Simulation summary

Bi2MnCl8 (C2/m) by r2SCAN+U+rVV10 => magnetic moment 0.5 μ_B/atom
K2LiMnH6 (P-3m1) by DFT (r2SCAN) => magnetic moment 0.2 μ_B/atom
CoThI (P-3m1) by r2SCAN+rVV10 => magnetic moment 0.0 μ_B/atom
CuCdPdO4 (Imma) by DFT (r2SCAN) => magnetic moment 0.0 μ_B/atom